First-principles data

We ran RPBE on the (103) face of Ni₂ZrSi₂ [I4/mmm] and found that its DFT-RPBE adsorption energy E_ads of H is -0.12 eV.
When NV (q = −1) in diamond is calculated with r2SCAN hyperfine tensor with core polarisation, the isotropic hyperfine coupling of ¹³C at C1 is 146 MHz.
We ran r2SCAN+rVV10 on spinel MgHo₂Se₄ (remark: 4f moments left out) and found that its total magnetic moment per atom is 0.00 μB/atom.
We ran DFT-r2SCAN on the He interstitial (Heᵢ) in C54 titanium digermanide and found that its Eb of one added He atom is -3.39 eV, its relaxation volume of one He interstitial is 14.2 Å³ and its change in total magnetic moment of the cell on adding one He atom is 0.00 μ_B.
When BaRh [Cmcm] is calculated with DFT-r2SCAN, the total magnetic moment per atom is 0.00 μB/atom.
We ran DFT-r2SCAN on AlAu₆V₂C [P2/m] (no spin) and found that its V/N is 15.3 Å³ per atom.
We ran DFT-r2SCAN on SnNi₂Tb₆ [Immm] and found that its elongation of the equilibrium morphology is 1.11, its degree of flatness of the equilibrium particle shape is 1, its relative area of the most exposed facet family in the Wulff construction is 29 %, its Wulff-averaged surface energy is 1.08 J m-2 and its sphericity Ψ of the equilibrium particle shape is 0.96.
When La2Ce2O7 [Fd-3m] is calculated with DFT-HSE06, the calculated Eg (direct) is 4.01 eV.
When the (001) face of ThCr2Si2-type Co₂LaSi₂ is calculated with RPBE, the DFT-RPBE adsorption energy E_ads of H is -0.29 eV, the DFT-RPBE adsorption energy E_ads of N is -1.29 eV and the RPBE adsorption energy of H relative to that of N is 1.00 eV.
We ran DFT-r2SCAN on the (010) face of Al₁₂Pd [Cmmm] and found that its γ_surf is 1.10 J m-2.
When ThLa₂Si₂ [P4/mbm] is calculated with r2SCAN+rVV10, the ρ is 6.95 g/cm³, the energy relative to competing phases is 60 meV atom⁻¹, the E_coh is 5.54 eV atom⁻¹ and the DOS(EF) is 0.89 per eV per atom.
We ran DFT-r2SCAN on U2RhHg2 [I4/mmm] and found that its E_f is -0.19 eV atom⁻¹.